{"formula": "TaWN₂", "sg": "No. 187", "case": "(11-20)-oriented surface, 7.3 Å thin film", "xc": "LDA", "work function [eV]": 4.5}
{"formula": "CuGaAl", "sg": "No. 216", "case": "(110)-oriented surface, 6.1 Å thin film", "xc": "PBE+D4", "work function [eV]": 4.4}
{"formula": "ordered W₀.₅Mo₀.₅Si₂", "sg": "No. 67", "case": "(110)-oriented surface, 5.9 Å thin film", "xc": "WC", "work function [eV]": 4.8}
{"formula": "NiFe", "sg": "C2/m", "case": "(100) surface, 8.2 Å film", "xc": "GGA-PBE", "work function [eV]": 4.9}
{"formula": "CrSi₂", "sg": "No. 139", "case": "(110)-oriented surface, 10.8 Å thin film", "measured": "CrSi2 (P6222): work function = 3.7 eV", "xc": "r²SCAN", "remark": "doubtful", "work function [eV]": 4.2}
{"formula": "TiTaGe₂Si₂", "sg": "No. 5", "case": "(100)-oriented surface, 8.5 Å thin film", "xc": "rev-vdW-DF2", "work function [eV]": 4.5}
{"formula": "ZrAs2", "sg": "Pnma", "case": "(001) surface, 4.5 Å film", "xc": "GGA-PBEsol", "work function [eV]": 4.9}
{"formula": "AuCu3Sn4", "sg": "C2/m", "case": "(010) surface, 8.4 Å film", "xc": "GGA-PBEsol", "work function [eV]": 4.6}